At the r2SCAN level, Li3B4C4 (P2/m) shows an α²F-weighted log-average phonon energy from r2SCAN of 61.4 meV, a defect-free London length λ_L with the r2SCAN functional of 64 nm, a r2SCAN superconducting coherence length in the clean limit of 13 nm, a Fermi-surface variation of the superconducting energy gap Δ calculated with r2SCAN of 168 % and a r2SCAN-calculated λ × mean-squared phonon energy of 5064 meV².

At the r2SCAN level, Tb₃Al (Pm-3m, cubic) shows an α²F-weighted log-average phonon energy from r2SCAN of 9.6 meV, a defect-free London length λ_L with the r2SCAN functional of 67 nm, a r2SCAN superconducting coherence length in the clean limit of 67 nm, a Fermi-surface variation of the superconducting energy gap Δ calculated with r2SCAN of 41 % and a r2SCAN-calculated λ × mean-squared phonon energy of 100 meV².

At the r2SCAN level, CsNi₂P₂ (I4/mmm, tetragonal) shows an α²F-weighted log-average phonon energy from r2SCAN of 15.8 meV, a defect-free London length λ_L with the r2SCAN functional of 52 nm, a r2SCAN superconducting coherence length in the clean limit of 486 nm, a Fermi-surface variation of the superconducting energy gap Δ calculated with r2SCAN of 44 % and a r2SCAN-calculated λ × mean-squared phonon energy of 236 meV².

At the r2SCAN level, La₂Rh₃PdGe₄ (P-4m2, tetragonal) shows an α²F-weighted log-average phonon energy from r2SCAN of 13.0 meV, a defect-free London length λ_L with the r2SCAN functional of 87 nm, a superconducting coherence length in the clean limit of 30 nm, a Fermi-surface variation of the superconducting energy gap Δ calculated with r2SCAN of 64 % and a r2SCAN-calculated λ × mean-squared phonon energy of 214 meV².

At the r2SCAN level, Ti₄SiC₃ (P6₃/mmc, hexagonal) shows an α²F-weighted log-average phonon energy from r2SCAN of 30.2 meV, a defect-free London length λ_L with the r2SCAN functional of 62 nm, a r2SCAN superconducting coherence length in the clean limit of 193 nm, a Fermi-surface variation of the superconducting energy gap Δ calculated with r2SCAN of 84 % and a r2SCAN-calculated λ × mean-squared phonon energy of 817 meV².

According to r2SCAN, ScPtAl₂ (Cmcm, orthorhombic) has an α²F-weighted log-average phonon energy from r2SCAN of 17.5 meV and a r2SCAN-calculated λ × mean-squared phonon energy of 172 meV².

At the r2SCAN level, Zr2InN (P63/mmc) shows an α²F-weighted log-average phonon energy from r2SCAN of 21.1 meV, a defect-free London length λ_L with the r2SCAN functional of 63 nm, a superconducting coherence length in the clean limit of 862 nm and a r2SCAN-calculated λ × mean-squared phonon energy of 371 meV².

At the r2SCAN level, rocksalt niobium monocarbide (Fm-3m, cubic) shows an α²F-weighted log-average phonon energy from r2SCAN of 24.8 meV, a defect-free London length λ_L with the r2SCAN functional of 36 nm, a r2SCAN superconducting coherence length in the clean limit of 33 nm, a Fermi-surface variation of the superconducting energy gap Δ calculated with r2SCAN of 28 % and a r2SCAN-calculated λ × mean-squared phonon energy of 1353 meV².

At the r2SCAN level, Nb₆C₅H (C2/m, monoclinic) shows an α²F-weighted log-average phonon energy from r2SCAN of 32.0 meV, a defect-free London length λ_L with the r2SCAN functional of 63 nm, a r2SCAN superconducting coherence length in the clean limit of 34 nm, a Fermi-surface variation of the superconducting energy gap Δ calculated with r2SCAN of 38 %, a r2SCAN-calculated λ × mean-squared phonon energy of 1496 meV² and a thermodynamic critical field μ₀H_c(T = 0 K) of 118 mT.

According to r2SCAN, Ti2NbAlC2 (P63/mmc) has an α²F-weighted log-average phonon energy from r2SCAN of 31.0 meV and a r2SCAN-calculated λ × mean-squared phonon energy of 488 meV².

According to r2SCAN, LiPd₃H₄ (Pbam, orthorhombic) has an α²F-weighted log-average phonon energy from r2SCAN of 29.6 meV, a defect-free London length λ_L with the r2SCAN functional of 52 nm, a r2SCAN superconducting coherence length in the clean limit of 1109 nm and a r2SCAN-calculated λ × mean-squared phonon energy of 2893 meV².

According to r2SCAN, Zr₃Rh₂IrIn₃ (P-6, hexagonal) has an α²F-weighted log-average phonon energy from r2SCAN of 9.3 meV, a defect-free London length λ_L with the r2SCAN functional of 115 nm, a r2SCAN superconducting coherence length in the clean limit of 67 nm, a Fermi-surface variation of the superconducting energy gap Δ calculated with r2SCAN of 63 % and a r2SCAN-calculated λ × mean-squared phonon energy of 125 meV².

According to r2SCAN, BeTaTe (Cmcm) has an α²F-weighted log-average phonon energy from r2SCAN of 12.4 meV, a defect-free London length λ_L with the r2SCAN functional of 65 nm, a r2SCAN superconducting coherence length in the clean limit of 83 nm, a Fermi-surface variation of the superconducting energy gap Δ calculated with r2SCAN of 61 % and a r2SCAN-calculated λ × mean-squared phonon energy of 411 meV².

According to r2SCAN, ZrNb2C3 (P-3m1) has an α²F-weighted log-average phonon energy from r2SCAN of 25.2 meV, a defect-free London length λ_L with the r2SCAN functional of 57 nm, a r2SCAN superconducting coherence length in the clean limit of 43 nm, a Fermi-surface variation of the superconducting energy gap Δ calculated with r2SCAN of 45 % and a r2SCAN-calculated λ × mean-squared phonon energy of 1176 meV².

According to r2SCAN, Ti₂WB₂C₂ (R-3m, rhombohedral) has an α²F-weighted log-average phonon energy from r2SCAN of 23.9 meV, a defect-free London length λ_L with the r2SCAN functional of 52 nm, a r2SCAN superconducting coherence length in the clean limit of 219 nm, a Fermi-surface variation of the superconducting energy gap Δ calculated with r2SCAN of 65 % and a r2SCAN-calculated λ × mean-squared phonon energy of 874 meV².

According to r2SCAN, LiBeSc₂Ti₄N₇ (R3m, rhombohedral) has an α²F-weighted log-average phonon energy from r2SCAN of 32.8 meV, a defect-free London length λ_L with the r2SCAN functional of 66 nm, a r2SCAN superconducting coherence length in the clean limit of 34 nm, a Fermi-surface variation of the superconducting energy gap Δ calculated with r2SCAN of 29 % and a r2SCAN-calculated λ × mean-squared phonon energy of 1217 meV².